Within HSE06, Sr on the Y site (SrY) in CaFe2O4-type strontium yttrate (on the 4c site with fractional coordinates (0.08, 0.25, 0.39)) (remark: further charges may be stable) is found to have a zero phonon line (electron capture at charge 0) of 4.71 eV, a relaxation energy (electron capture at charge 0) of 1.04 eV, a mean phonon energy (electron capture at charge 0) of 49 meV, a lower bound on the Huang Rhys factor (electron capture at charge 0) of 21.0, a classical barrier to nonradiative capture (electron capture at charge 0) of 3.25 eV and an emission peak if radiative (electron capture at charge 0) of 3.67 eV.
Within r²SCAN, the (001) facet of orthorhombic Ti$_2$LaCaO$_6$ [Pmn2$_1$] (terminated by 2 O over O) is found to have a mean surface energy of 1.36 J/m² and a mean tensile surface stress averaged over directions of 1.7 N/m.
The (100) facet of cubic AlRhLi$_2$ [F$\bar{4}$3m] (terminated by a half-occupied layer of LiAl over LiRh) was studied in r²SCAN, where its outer atoms move out from slab middle (Al) equals -0.35 Å and its outer atoms move out from slab middle (Li) equals 0.20 Å.
A Ti-on-Ta substitution (TiTa) in wolframite-type gallium orthotantalate (growth conditions giving the lowest defect formation energy) was studied in r²SCAN with HSE06 band edges (remark: further charges may be stable), where its formation energy with Fermi level in mid gap equals 0.38 eV.
A N-on-P substitution (NP) in orthorhombic IrPTe [Pbca] (growth conditions giving the lowest defect formation energy) was studied in r²SCAN with HSE06 band edges, where its formation energy with Fermi level in mid gap equals 3.33 eV.
Within r²SCAN+U+rVV10, the (20-1) surface of CoC2O4·2H2O [C2/c] (ending in 2 H over O, from the bulk band edges) is found to have an ionization energy of 5.52 eV.
F vacancy in BaWTeO5F2 [P21/c] (site 4e at 0.42 0.03 0.6, in the growth that favours it most) was studied in r²SCAN with HSE06 band edges (remark: further charges may be stable), where its formation energy with Fermi level in mid gap equals 0.57 eV.
Within r²SCAN, the (112) facet of tetragonal GaAu$_2$MgSr [I$\bar{4}$m2] (terminated by Au over SrMgGa) is found to have a surface energy of 0.73 J/m².
The (010) facet of orthorhombic ZrSr$_2$Te$_4$ [Pbam] (terminated by Te over Zr, from the bulk band edges) was studied in HSE06, where its ionization energy equals 5.52 eV.
A Sr vacancy (VSr) in orthorhombic ZnSr$_2$P$_2$ [Cmc2$_1$] (site 4a: 0 0.03 0) was studied in r²SCAN+rVV10 with HSE06 band edges, where its zero phonon line (electron capture at charge +2) equals 0.92 eV, its relaxation energy (electron capture at charge +2) equals 0.27 eV, its mean phonon energy (electron capture at charge +2) equals 22 meV, its lower bound on the Huang Rhys factor (electron capture at charge +2) equals 12.1, its classical barrier to nonradiative capture (electron capture at charge +2) equals 0.40 eV and its emission peak if radiative (electron capture at charge +2) equals 0.66 eV.
Within r²SCAN+rVV10, the (0001) facet of 2H-tungsten(IV) selenide [P6$_3$/mmc] (terminated by Se over W) is found to have an outer atoms move out from slab middle (Se) of 0.00 Å.
The (101) surface of TiRhSi [Pnma] (ending in TiSi over Ti) was studied in r²SCAN, where its surface energy equals 2.22 J/m².
The (001) facet of tetragonal InPt$_2$Hf$_2$Sb [I$\bar{4}$2d] (terminated by Hf$_2$InSb over 2 Pt, from the bulk band edges) was studied in r²SCAN, where its electron affinity equals 3.38 eV.
Within r²SCAN with HSE06 band edges, interstitial Li in C [Fd-3m] (remark: further charges may be stable) is found to have an emission width at 300 K (hole capture at charge 0) of 0.73 eV.
Within r²SCAN+rVV10, monoclinic EuSr$_2$I$_6$ [C2/m] is found to have an exfoliation energy of 9.5 meV/Å², an exfoliation energy of 61 meV/atom and a layer ionisation energy of 4.27 eV.
The (001) facet of monoclinic Ni$_3$Fe [C2/m] (terminated by a half-occupied layer of Ni over Ni and Fe) was studied in r²SCAN, where its work function equals 4.67 eV.
A N-on-O substitution (NO) in monoclinic Ca$_2$Ge$_3$O$_8$ [C2/m] (4i site at (0.1, 0, 0.4)) was studied in HSE06 (remark: further charges may be stable), where its transition level above valence band (0/-1) equals 1.99 eV and its transition level below conduction band (0/-1) equals 3.07 eV.
Interstitial O in Cd3SiO5 [P4/nmm] was studied in r²SCAN with HSE06 band edges, where its unpaired electrons (charge +1) equals 1 and its unpaired electrons (charge 0) equals 0.00.
A H interstitial defect (H$_{\mathrm{i}}$) in tetragonal GaHg$_2$CuS$_4$ [I$\bar{4}$] (growth conditions giving the lowest defect formation energy) was studied in r²SCAN with HSE06 band edges, where its formation energy with Fermi level at valence band top (charge +1) equals 0.48 eV and its formation energy with Fermi level at valence band top (charge 0) equals 1.45 eV.
The (101) surface of Cu2InO4 [I41/a] (ending in O over O and 3 Cu) was studied in r²SCAN, where its work function equals 6.53 eV.
Within r²SCAN with HSE06 band edges, O vacancy in hexagonal Y2O2S [P-3m1] is found to have a transition level above valence band (+2/+1) of 2.04 eV, a transition level below conduction band (+2/+1) of 2.10 eV, a transition level above valence band (+1/0) of 2.88 eV, a transition level below conduction band (+1/0) of 1.26 eV, a transition level above valence band (0/-1) of 3.95 eV and a transition level below conduction band (0/-1) of 0.19 eV.
Within r²SCAN, the (211) surface of Cs [Im-3m] (ending in half a plane of Cs over Cs) is found to have a work function of 1.98 eV. In the lab, Cs (Im-3m) shows a work function of 2.1 eV (photoelectric).
Within r²SCAN+rVV10 with HSE06 band edges, a N-on-S substitution (NS) in beta-mercury(II) sulfide [F$\bar{4}$3m] (growth conditions giving the lowest defect formation energy) is found to have a formation energy with Fermi level at valence band top (charge +3) of 3.19 eV and a formation energy with Fermi level at valence band top (charge +2) of 3.44 eV.
N vacancy in CdGeN2 [I-42d] was studied in r²SCAN with HSE06 band edges, where its unpaired electrons (charge +3) equals 0.00, its unpaired electrons (charge +2) equals 1 and its unpaired electrons (charge +1) equals 0.00.
A defect pair of an Al-on-Si substitution and an Al-on-Si substitution (AlSi–AlSi) in zircon-type ZrSiO$_4$ was studied in HSE06, where its binding energy (positive if they attract) (Al_Si(0) + Al_Si(0) → Al_Si–Al_Si(0)) equals 0.88 eV and its binding energy (positive if they attract) (Al_Si(-1) + Al_Si(-1) → Al_Si–Al_Si(-2)) equals -0.23 eV.
Within r²SCAN with HSE06 band edges, monoclinic GaCdCuS$_3$ [Cm] is found to have a p type limit above valence band of -0.08 eV and a n type limit below conduction band of 0.13 eV.
Within r²SCAN with HSE06 band edges, a C-on-P substitution (CP) in rhombohedral CuGePS [R3m] is found to have a transition level above valence band (0/-1) of 0.05 eV and a transition level below conduction band (0/-1) of 0.59 eV.
A randomly substituted solid solution of Ti$_{3.75}$Zr$_{1.25}$Ge$_3$ [P6$_3$/mcm] was studied in r²SCAN, where its mixing energy equals 30.7 meV/atom, its interaction parameter equals 0.262 eV per shared site, its density equals 6.23 g/cm³ and its volume above Vegard's law equals 0.7 %.
A defect pair of a Si-on-Al substitution and a N interstitial (Si$_{\mathrm{Al}}$–N$_{\mathrm{i}}$) in wurtzite aluminium nitride [P6$_3$mc] was studied in PBE0, where its transition level above valence band (+2/+1) equals 1.69 eV and its transition level above valence band (+1/0) equals 2.12 eV.
O vacancy in Au2(Se2O5)(SeO3)2 [C2/c] (site 8f at 0.13 0.05 0.75, in equilibrium with the phases into which the crystal would decompose) was studied in r²SCAN with HSE06 band edges (remark: further charges may be stable), where its formation energy with Fermi level at valence band top (charge +2) equals -1.46 eV, its formation energy with Fermi level at valence band top (charge +1) equals -0.33 eV and its formation energy with Fermi level at valence band top (charge 0) equals 1.30 eV.
The (001) facet of tetragonal GaAuCu$_2$Te$_4$ [I$\bar{4}$2m] (terminated by a half-occupied layer of Cu over 2 Te) was studied in r²SCAN+rVV10, where its outer atoms move out from slab middle (Cu) equals -2.13 Å.
Within HSE06, a defect pair of a substitutional Sb atom and a lattice vacancy (SbGe–VGe) in diamond-cubic germanium [Fd$\bar{3}$m] is found to have a binding energy (positive if they attract) (Fermi level at the valence band's top) of 0.88 eV, a binding energy (positive if they attract) (Fermi level at mid-gap) of 1.20 eV, a binding energy (positive if they attract) (Fermi level at the conduction band's bottom) of 1.57 eV and a binding energy (positive if they attract) (between neutral defects) of 1.63 eV.